Calculated properties

H2SO4-mediated Si–O bond hydrolysis in Si(OH)F2–OSiH3 (SiO2 cluster model) in water, 3 more waters included explicitly, 1 mol dm⁻³ etchant with its components already associated, proceeds associatively / ωB97M-V/SMD//B3LYP-D4 (remark: this method missed its lab check) / ΔG‡ at 25 °C (maximum rise in G from the reactants or any prior minimum): 51.3 kJ/mol / log10 of the reaction rate per bond in 1/s from the Eyring equation at 25 °C with the preassociated etchant complex at 1 M: 3.8
cleavage of the W–O bond by H3PO4 in water for the WO2(OH)-OWO2OH cluster model of WO3, explicit solvation by 3 extra H2O, etchant conc. 1 M, alternate mechanism to the lowest found, via initial addition of the new ligand to the metal / PBE0-D3(BJ)/SMD//B3LYP-D4 (remark: this method missed its lab check; the metal has fewer neighbors than in many solids, so may react far more easily than its film; the metal may hold too few waters; ωB97M-V's barriers on metals are below measured ones; forms with a further bridge, which can be much lower, were left out) / ΔG‡ at 25 °C (maximum rise in G from the reactants or any prior minimum): 30.8 kJ/mol
reaction of GeF3–OGe(OH)3 (model compound for GeO2) with HF and the H3O⁺ ion that cleaves the Ge–O linkage in water, extra explicit H2O: 3, etchant: 1 mol/L, preassociated, mechanism: associative, path: alternative to lowest found / ωB97M-V/C-PCM//B3LYP-D4 (remark: this method missed its lab check; rough, as a constrained structure stands in for a saddle) / ΔG‡ at 25 °C (maximum rise in G from the reactants or any prior minimum): 56.7 kJ/mol
aqueous cleavage of the Si-C bond of Si(OH)3-CH=CH2 (a cluster model of a low-k film, as made or after a plasma) by F⁻, 3 additional explicit water molecules, 1 M etchant, associative mechanism / PBE0-D3(BJ)/SMD//B3LYP-D4 (remark: this method missed its lab check) / ΔG‡ at 25 °C (maximum rise in G from the reactants or any prior minimum): 139.8 kJ/mol / lg(k/s⁻¹) per bond from Eyring theory at 25 °C and c(etchant) = 1 mol/L: -11.7
the aqueous cleavage of the Si-Si bond of Si(OH)3-SiH3 (a cluster model of silicon) by water (helped by NH3), 3 further explicit waters, etchant at 1 mol/L, associative path / DLPNO-CCSD(T)/CBS//B3LYP-D4 plus ωB97M-V/SMD solvation (remark: this method missed its lab check) / ΔG‡ at 25 °C (maximum rise in G from the reactants or any prior minimum): 73.4 kJ/mol / lg(k/s⁻¹) per bond from Eyring theory at 25 °C and c(etchant) = 1 mol/L: -0.1
cleavage of the Si–Si bond in the Si cluster model Si(SiH3)(OH)2-SiH3 by aqueous OH⁻, 3 additional explicit water molecules, 1 M etchant, associative mechanism / r2SCAN-D4/SMD//B3LYP-D4 (remark: this method missed its lab check) / ΔG‡ at 25 °C (maximum rise in G from the reactants or any prior minimum): 50.4 kJ/mol / lg(k/s⁻¹) per bond from Eyring theory at 25 °C and c(etchant) = 1 mol/L: 4.0
the aqueous cleavage of the Ge-O bond of Ge(OH)3-OSiH3 (a cluster model of SiGe's oxide) by OH⁻, 3 further explicit waters, etchant at 1 mol/L, associative path / r2SCAN-D4/SMD//B3LYP-D4 (remark: this method missed its lab check) / ΔG‡ at 25 °C (maximum rise in G from the reactants or any prior minimum): 25.9 kJ/mol / lg(k/s⁻¹) per bond from Eyring theory at 25 °C and c(etchant) = 1 mol/L: 8.3
Si–N bond cleavage by aqueous H2F3⁻ in the silicon nitride cluster model Si(NH2)3-NHSiH3, 3 additional explicit water molecules, 1 M etchant, associative mechanism / ωB97M-V/SMD//B3LYP-D4 (remark: this method missed its lab check; probably overstates the barrier, as another protonated group would leave first; ωB97M-V's Si-N barriers are far below those from measured etch rates) / ΔG‡ at 25 °C (maximum rise in G from the reactants or any prior minimum): 39.1 kJ/mol / lg(k/s⁻¹) per bond from Eyring theory at 25 °C and c(etchant) = 1 mol/L: 6.0
Si–N bond cleavage by aqueous HF2⁻ in the silicon nitride cluster model Si(NH2)2F-NHSiH3, 4 extra explicit H2O, [etchant] = 1 M, second alternative to the lowest path found, associative / ωB97M-V/SMD//B3LYP-D4 (remark: this method missed its lab check; ωB97M-V's Si-N barriers are far below those from measured etch rates) / ΔG‡ at 25 °C (maximum rise in G from the reactants or any prior minimum): 56.9 kJ/mol
aqueous oxidation of the Si-Si bond of SiH2(OH)-Si(SiH3)2GeH3 (a cluster model of SiGe) by HO2⁻, 3 additional explicit water molecules, 1 M etchant, stepwise oxidation / ωB97M-V/C-PCM//B3LYP-D4 (remark: this method missed its lab check) / ΔG‡ at 25 °C (maximum rise in G from the reactants or any prior minimum): 24.5 kJ/mol / lg(k/s⁻¹) per bond from Eyring theory at 25 °C and c(etchant) = 1 mol/L: 8.5
aqueous-phase scission of the silicon–germanium bond in SiH(OH)2-GeH3 (a molecular model for SiGe) by the OH⁻ ion, 3 additional explicit water molecules, 1 M etchant, associative mechanism / LC-ωPBE-D3(BJ)/SMD//B3LYP-D4 (remark: this method missed its lab check; ωB97M-V's barriers for Ge and SiGe are far above those from measured etch rates) / ΔG‡ at 25 °C (maximum rise in G from the reactants or any prior minimum): 46.4 kJ/mol / lg(k/s⁻¹) per bond from Eyring theory at 25 °C and c(etchant) = 1 mol/L: 4.7
aqueous cleavage of the Si-O bond of Si(OH)3-OSi(OH)3 (a cluster model of SiO2) by water (helped by acetic acid), with 3 extra explicit water molecules and 1 M etchant, via an associative route other than the lowest route identified / ωB97M-V/C-PCM//B3LYP-D4 (remark: this method missed its lab check) / ΔG‡ at 25 °C (maximum rise in G from the reactants or any prior minimum): 92.5 kJ/mol
cleavage of the Si–O bond by H3PO4 in water for the Si(OH)2F-OSi(OH)3 cluster model of SiO2, with 3 extra explicit water molecules and 1 M etchant, via an associative route other than the lowest route identified / ωB97M-V/SMD//B3LYP-D4 (remark: this method missed its lab check) / ΔG‡ at 25 °C (maximum rise in G from the reactants or any prior minimum): 65.5 kJ/mol
aqueous-phase scission of the germanium–oxygen bond in GeH2(SiH3)-OH (a molecular model for SiGe) by the HF2⁻ ion, with 3 extra explicit water molecules and 1 M etchant, via an associative route other than the lowest route identified / LC-ωPBE-D3(BJ)/SMD//B3LYP-D4 (remark: this method missed its lab check; rough, as a constrained structure stands in for a saddle) / ΔG‡ at 25 °C (maximum rise in G from the reactants or any prior minimum): 56.5 kJ/mol
aqueous cleavage of the Ge-S bond of Ge(OH)3-SGeH3 (a cluster model of sulfur-passivated germanium) by HF, 3 additional explicit water molecules, 1 M etchant, associative mechanism / r2SCAN-D4/SMD//B3LYP-D4 (remark: this method missed its lab check; a lower path may exist) / ΔG‡ at 25 °C (maximum rise in G from the reactants or any prior minimum): 63.9 kJ/mol / lg(k/s⁻¹) per bond from Eyring theory at 25 °C and c(etchant) = 1 mol/L: 1.6
breaking of the silicon-silicon bond in Si(SiH3)2(OH)-SiH3 (a molecular model of silicon) by HF under aqueous conditions, 1 further explicit water, etchant at 1 mol/L, associative path / ωB97M-V/C-PCM//B3LYP-D4 (remark: this method missed its lab check; a lower path may exist) / ΔG‡ at 25 °C (maximum rise in G from the reactants or any prior minimum): 162.6 kJ/mol / lg(k/s⁻¹) per bond from Eyring theory at 25 °C and c(etchant) = 1 mol/L: -15.7
Si-C bond breaking by OH⁻ in the water-solvated Si(CH3)2(OH)-CH3 cluster model of a low-permittivity organosilicate, with 3 extra explicit water molecules and 1 M etchant, via an associative route other than the lowest route identified / PBE0-D3(BJ)/SMD//B3LYP-D4 (remark: this method missed its lab check) / ΔG‡ at 25 °C (maximum rise in G from the reactants or any prior minimum): 152.6 kJ/mol
aqueous cleavage of the Ge-O bond of GeH2(GeH3)-OH (a cluster model of germanium) by HF2⁻, 3 additional explicit water molecules, 1 M etchant, associative mechanism / PBE0-D3(BJ)/SMD//B3LYP-D4 (remark: this method missed its lab check; rough, as its top isn't a saddle) / ΔG‡ at 25 °C (maximum rise in G from the reactants or any prior minimum): 57.6 kJ/mol / lg(k/s⁻¹) per bond from Eyring theory at 25 °C and c(etchant) = 1 mol/L: 2.7
cleavage of the In–P bond by HBr in water for the In(OH)2(H2O)-PH2 cluster model of InP, pathway with the new ligand coordinating to the metal first, 3 additional explicit waters, preformed etchant complex at 1 mol/L / ωB97M-V/C-PCM//B3LYP-D4 (remark: this method missed its lab check; a lower path may exist; the metal has fewer neighbors than in many solids, so may react far more easily than its film; the metal may hold too few waters; ωB97M-V's barriers on metals are below measured ones) / ΔG‡ at 25 °C (maximum rise in G from the reactants or any prior minimum): 134.9 kJ/mol / log10 of the reaction rate per bond in 1/s from the Eyring equation at 25 °C with the preassociated etchant complex at 1 M: -10.8
the aqueous cleavage of the P-O bond of [PH(O)2-OPH(O)2]²⁻ by water, 3 further explicit waters, in pure water, an alternative to the lowest path found, direct path with no adduct / r2SCAN-D4/SMD//B3LYP-D4 (remark: this method missed its lab check; continuum solvation is poor at so high a charge) / ΔG‡ at 25 °C (maximum rise in G from the reactants or any prior minimum): 123.3 kJ/mol
the aqueous cleavage of the Ge-H bond of GeH3-H by OH⁻, 3 further explicit waters, etchant at 1 mol/L, an alternative to the lowest path found, direct path with no adduct / PBE0-D3(BJ)/SMD//B3LYP-D4 (remark: this method missed its lab check; ωB97M-V's barriers for Ge and SiGe are far above those from measured etch rates) / ΔG‡ at 25 °C (maximum rise in G from the reactants or any prior minimum): 130.2 kJ/mol
cleavage of the Si-N bond in Si(NH2)2F-NHSiH3 (a Si3N4 model cluster) by aqueous F⁻, with 2 extra explicit water molecules and 1 M etchant, via an associative route other than the lowest route identified / r2SCAN-D4/SMD//B3LYP-D4 (remark: this method missed its lab check; ωB97M-V's Si-N barriers are far below those from measured etch rates) / ΔG‡ at 25 °C (maximum rise in G from the reactants or any prior minimum): 77.4 kJ/mol
GeH(GeH3)2–H + HF reaction in water (Ge–H cleavage, germanium cluster model), microsolvated by 4 additional H2O, c(etchant) = 1 mol/L, direct path without an adduct / ωB97M-V/C-PCM//B3LYP-D4 (remark: this method missed its lab check; ωB97M-V's barriers for Ge and SiGe are far above those from measured etch rates) / ΔG‡ at 25 °C (maximum rise in G from the reactants or any prior minimum): 156.9 kJ/mol / lg(k/s⁻¹) per bond from Eyring theory at 25 °C and c(etchant) = 1 mol/L: -14.7
Si-N hydrolysis reaction, assisted by H2PO4⁻, in aqueous etching of silicon nitride (modeled as a Si(OH)3-N(SiH3)2 cluster), 3 additional explicit water molecules, 1 M etchant, associative mechanism / ωB97M-V/C-PCM//B3LYP-D4 (remark: this method missed its lab check; ωB97M-V's Si-N barriers are far below those from measured etch rates) / ΔG‡ at 25 °C (maximum rise in G from the reactants or any prior minimum): 85.2 kJ/mol / lg(k/s⁻¹) per bond from Eyring theory at 25 °C and c(etchant) = 1 mol/L: -2.1
Ge-Sn oxidation reaction of GeH2(OH)-SnH3 (a molecular model of GeSn) with aqueous peroxyacetic acid, +3 explicit H2O, 1 M etchant, 1-step oxidation / ωB97M-V/SMD//B3LYP-D4 (remark: this method missed its lab check; B3LYP-D4 and ωB97M-V disagree, so the saddle may be misplaced; probably too high, as this functional overestimates saddles with a long O-O bond) / ΔG‡ at 25 °C (maximum rise in G from the reactants or any prior minimum): 123.3 kJ/mol / lg(k/s⁻¹) per bond from Eyring theory at 25 °C and c(etchant) = 1 mol/L: -8.8 / log_10 of the per-bond second-order Eyring rate constant (M⁻¹ s⁻¹) at 25 °C in the dilute limit: -8.8
aqueous silicon–oxygen bond hydrolysis facilitated by 1,2-diaminoethane in the Si(OSiH3)2(CH3)–OSiH3 cluster representing a low-κ organosilicate, with 3 extra explicit water molecules and 1 M etchant, via an associative route other than the lowest route identified / ωB97M-V/C-PCM//B3LYP-D4 (remark: this method missed its lab check) / ΔG‡ at 25 °C (maximum rise in G from the reactants or any prior minimum): 67.9 kJ/mol
aqueous cleavage of the Si-H bond of Si(OSiH3)(SiH3)2-H (a cluster model of silicon's native oxide) by water, associative pathway in pure water, 3 extra explicit H2O / PBE0-D3(BJ)/SMD//B3LYP-D4 (remark: this method missed its lab check) / ΔG‡ at 25 °C (maximum rise in G from the reactants or any prior minimum): 88.5 kJ/mol / log10 k (Eyring, per bond, k in s⁻¹, 25 °C, pure water): -2.7
aqueous cleavage of the Si-O bond of Si(OH)3-OH by NH2OH (by its O), 3 additional explicit water molecules, 1 M etchant, associative mechanism / PBE0-D3(BJ)/SMD//B3LYP-D4 (remark: this method missed its lab check) / ΔG‡ at 25 °C (maximum rise in G from the reactants or any prior minimum): 73.4 kJ/mol / lg(k/s⁻¹) per bond from Eyring theory at 25 °C and c(etchant) = 1 mol/L: -0.1
the aqueous cleavage of the In-O bond of In(OH)2(H2O)-OSn(OH)3 (a cluster model of an oxide of In, Ga, Zn or Sn, such as IGZO or ITO) by water, 3 further explicit waters, in pure water, hydrolysis / ωB97M-V/SMD//B3LYP-D4 (remark: this method missed its lab check; the metal has fewer neighbors than in many solids, so may react far more easily than its film; the metal may hold too few waters; ωB97M-V's barriers on metals are below measured ones; forms with a further bridge, which can be much lower, were left out) / ΔG‡ at 25 °C (maximum rise in G from the reactants or any prior minimum): 36.7 kJ/mol / log10 k (Eyring, per bond, k in s⁻¹, 25 °C, pure water): 6.4
F⁻-induced Sn–O bond scission in the SnO2 model cluster Sn(OH)3-OSn(OH)3 in water, 3 further explicit waters, etchant at 1 mol/L, a second alternative to the lowest path found, a path on which the metal first binds the new group / ωB97M-V/C-PCM//B3LYP-D4 (remark: this method missed its lab check; the metal has fewer neighbors than in many solids, so may react far more easily than its film; the metal may hold too few waters; ωB97M-V's barriers on metals are below measured ones; forms with a further bridge, which can be much lower, were left out) / ΔG‡ at 25 °C (maximum rise in G from the reactants or any prior minimum): 64.8 kJ/mol
aqueous cleavage of the Si-N bond of SiCl(OH)2-NHSiH3 (a cluster model of nitride with leftover Cl) by acid hydrolysis with H3O⁺, 3 additional explicit water molecules, 1 M etchant, associative mechanism / DLPNO-CCSD(T)/CBS//B3LYP-D4 plus ωB97M-V/SMD solvation (remark: this method missed its lab check; ωB97M-V's Si-N barriers are far below those from measured etch rates) / ΔG‡ at 25 °C (maximum rise in G from the reactants or any prior minimum): 56.3 kJ/mol / lg(k/s⁻¹) per bond from Eyring theory at 25 °C and c(etchant) = 1 mol/L: 2.9
the aqueous cleavage of the Si-N bond of SiF3-NHSiH3 (a cluster model of silicon nitride) by HF with HCl, 3 further explicit waters, etchant at 1 mol/L, its parts already together, associative path / ωB97M-V/SMD//B3LYP-D4 (remark: this method missed its lab check; ωB97M-V's Si-N barriers are far below those from measured etch rates) / ΔG‡ at 25 °C (maximum rise in G from the reactants or any prior minimum): 61.7 kJ/mol / log10 of the reaction rate per bond in 1/s from the Eyring equation at 25 °C with the preassociated etchant complex at 1 M: 2.0